Calculated properties

Formula & Symmetry & Case & Method & Remark & Specific surface energy [J/m^2] & lab value \\
\hline
HfGe2 & Cmcm & (010) surface, 14.7 Å film & CHGNet 0.3.0 (machine-learned potential) & - & 0.65 & - \\
Mo & Im-3m & (111) surface, 6.3 Å film & PET-MAD-S 1.6 (machine-learned potential) & - & 3.25 & Mo (Im-3m): mean surface energy = 2.6 J/m² \\
HfZrO4 & P21 & (001) surface, 10.6 Å film & GGA-PBE & - & 1.98 & - \\
CdBaAsF(100) surface & P4/nmm & 4.4 Å film & r²SCAN & - & 0.64 & - \\
K$_{5}$Sr$_{2}$As$_{3}$ (potassium strontium arsenide) & I4/mmm & (100) surface plane, 8.1 Å film & GGA-PBEsol & - & 0.41 & - \\
ZrTiSi$_{2}$ (zirconium titanium silicide) & Pmc2$_{1}$ & (010) surface plane, 5.1 Å film & GGA-PBEsol & - & 2.50 & - \\
TiO$_{2}$-B(001) surface & - & 18.8 Å film & GGA-PBEsol & - & 0.55 & TiO2 (rutile, P42/mnm): mean surface energy = 2.2 J/m² (anhydrous surface) \\
NbRu$_{2}$Al intermetallic & Fm$\bar{3}$m & (110) surface plane, 6.5 Å film & r2SCAN+rVV10 & doubtful: it includes the strain energy of another functional's geometry & 3.07 & - \\
SnGeO$_{4}$(010) surface & Cmmm & 13.1 Å film & DFT-LDA & doubtful: it includes the strain energy of another functional's geometry & 1.35 & - \\
Ta$_{3}$CN$_{2}$(010) surface & Amm2 & 13.5 Å film & GGA-PBE & doubtful: it includes the strain energy of another functional's geometry & 3.52 & - \\
Na3As-type Na$_{3}$P(0001) surface & - & 13.3 Å film & MACE-MPA-0 (machine-learned potential) & - & 0.35 & - \\
TiNbSi4 & Amm2 & (010) surface, 7.0 Å film & GGA-PBE & doubtful: it includes the strain energy of another functional's geometry & 1.82 & - \\
Ga$_{3}$NAs$_{2}$(11$\bar{2}$0) surface & P3m1 & 7.5 Å film & PET-MAD-S 1.6 (machine-learned potential) & - & 0.29 & - \\
HfZrC (hafnium zirconium carbide) & Pmn2$_{1}$ & (100) surface plane, 5.0 Å film & GGA-PBEsol & doubtful: it includes the strain energy of another functional's geometry & 2.73 & - \\
Pb$_{2}$STe(11$\bar{2}$0) surface & R$\bar{3}$m & 6.5 Å film & GGA-PBEsol & - & 0.55 & - \\
TaNbC$_{2}$ (tantalum niobium carbide) & P$\bar{6}$m2 & (11$\bar{2}$0) surface plane, 7.4 Å film & GGA-PBE & - & 2.29 & - \\